Calculations on YCeBa2O6 (space group P2_1/c) with r2SCAN yield a net magnetic moment of 0.10 μB/atom.
With r2SCAN shifted to the HSE06 gap, we obtain for LuAcS3 (space group Cmcm) a refractive index at long wavelengths of 2.45, an electronic permittivity of 6.02, a refractive index at 589 nm of 2.59, a birefringence at long wavelengths of 0.046, a birefringence at 589 nm of 0.063 and an onset of direct absorption at 1 per μm of 2.83 eV.
Calculations on CuBaF5 (space group Immm) with r2SCAN yield a volume of 13.7 Å³/atom.
Calculations on 119Sn Mössbauer spectroscopy of Sn2Ag2Sr3 (space group Pbcm) with r2SCAN yield a mean isomer shift against CaSnO3 or SnO2 of 1.81 mm/s.
With r2SCAN+U, we obtain for MoVSrO6 (space group P1) an elastic constant (C44) of 38.6 GPa, an elastic constant (C55) of 39.0 GPa, an elastic constant (C66) of 60.5 GPa, an elastic constant (C14) of -2.3 GPa, an elastic constant (C15) of -20.9 GPa and an elastic constant (C16) of 0.7 GPa.
Calculations on Na2Cs2P2Se6 (space group C2/m) with HSE06 yield a calculated least direct gap of 2.39 eV and a calculated band gap with spin-orbit coupling of 2.35 eV.
With r2SCAN, we obtain for Ni3AlB (space group P63/mmc) a resistivity times mean free path along worst axis of 11.2 ×10⁻¹⁶ Ω m².
Calculations on MgTl2RbF5 (space group Immm) with r2SCAN yield an electrons per atom (filled shells, Rb 4p) of 6.0, a band centre from the valence band top (filled shells, Rb 4p) of -8.19 eV, an electrons per atom (filled shells, Tl 6s) of 1.8, a band centre from the valence band top (filled shells, Tl 6s) of -2.21 eV, an electrons per atom (filled shells, Tl 6p) of 0.5 and a band centre from the valence band top (filled shells, Tl 6p) of -2.71 eV.
Calculations on SnYBa2O6 (space group Fm-3m) with r2SCAN yield a net magnetic moment of 0.10 μB/atom.
With r2SCAN, we obtain for GaNb4Si (space group P4/mcc) a states at the Fermi level per eV per atom of its element (Nb 4d) of 0.85, a states at the Fermi level per eV per atom of its element (Ga 4s) of 0.013, a states at the Fermi level per eV per atom of its element (Ga 4p) of 0.092 and a states at the Fermi level per eV per atom of its element (Si 3p) of 0.073.
Calculations on FeCo2GaN (space group P4/mmm) with r2SCAN yield a field gradient Vzz (Fe) of -2.36 ×10²¹ V/m², a field gradient's asymmetry (Fe) of 0.00, a field gradient Vzz (Co) of -1.62 ×10²¹ V/m², a field gradient's asymmetry (Co) of 0.79, a quadrupole coupling size (Co) of 16.5 MHz and a highest NQR line (Co) of 3.29 MHz.
With r2SCAN, we obtain for AgClF (space group C2/c) a net magnetic moment of 0.00 μB/atom.